hexagonal ILi; DFT (r2SCAN); ΔH_f: -1.39 eV per atom; vs experiment: ILi (cubic, Fm-3m): formation enthalpy -270.3 kJ/mol, or -1.401 eV/atom (298 K)
Be4NaP3 (#123); r2SCAN+rVV10; ΔH_f: -0.41 eV per atom
LiSrH2Br (P4mm); DFT (r2SCAN); ΔH_f: -1.08 eV per atom
DyCrO3 (Pnma); r2SCAN+U; ΔH_f: -3.26 eV per atom
AgAu3Br4 (#16); vdW-DF-cx; ΔH_f: -0.07 eV per atom
Ra2PbF6 (Fmm2); DFT (r2SCAN); ΔH_f: -3.55 eV per atom
K2S2O5 (P21/m); DFT (r2SCAN); ΔH_f: -1.69 eV per atom; vs experiment: formation enthalpy -1534 kJ/mol (298 K)
H2S (Fmm2); hybrid DFT (HSE06); ΔH_f: -0.16 eV per atom
Mo2O11Ta2 (#166); r2SCAN+rVV10; ΔH_f: -2.56 eV per atom
Ba4N2NaTl (#38); r2SCAN+rVV10; ΔH_f: -0.51 eV per atom
CMgTi2 (#194); DFT (r2SCAN); ΔH_f: -0.54 eV per atom
Cd11Na2 (#200); DFT (r2SCAN); ΔH_f: -0.10 eV per atom
RaSr3 (#221); DFT (r2SCAN); ΔH_f: 0.03 eV per atom
AsBaBiCu (#139); DFT (r2SCAN); ΔH_f: -0.65 eV per atom
BLiO2 (#5); r2SCAN+rVV10; ΔH_f: -2.53 eV per atom; vs experiment: BLiO2 (P21/c): formation enthalpy -1032.2 kJ/mol (298.15 K)
CsPSe3 (Pbcm); r2SCAN+rVV10; ΔH_f: -0.60 eV per atom
RbNbBr2Cl4 (P-1); DFT (PBEsol); ΔH_f: -1.39 eV per atom
BOs (#109); DFT (r2SCAN); ΔH_f: -0.18 eV per atom
CClHo (#12); r2SCAN+rVV10; ΔH_f: -1.56 eV per atom
AlF6In3 (#58); DFT (r2SCAN); ΔH_f: -2.63 eV per atom
AsClGa (#164); r2SCAN+rVV10; ΔH_f: -0.75 eV per atom
Ag2CaO6Sr3 (#8); r2SCAN+rVV10; ΔH_f: -2.17 eV per atom
Li2AuN (F-43m); DFT (PBEsol); ΔH_f: 0.26 eV per atom
ZrCuSiAs-type AsLaOZn; r2SCAN+rVV10; ΔH_f: -2.11 eV per atom